Simulation summary

Formula; Case; Functional; Remark; log10(r/s⁻¹) for the per-bond rate r at 25 °C and an equilibrium gas pressure of 1 bar
hydrogenated amorphous silicon, with 10% H (modelled as H12Si108); reaction Si-H + H2O → Si-OH + H2 of one molecule with one Si-H bond, at one 1.49 Å bond picked as typical, with the attacked Si bonded to H at 1.49, H at 1.49, Si at 2.30 and Si at 2.30 Å, and the leaving H to 1 Si; transition-state theory on r2SCAN+rVV10; "not checked against measurements; a learned potential made the glass; some cells of the glass have a lower form; may be several orders of magnitude too high; no tunnelling or back reaction"; -21.4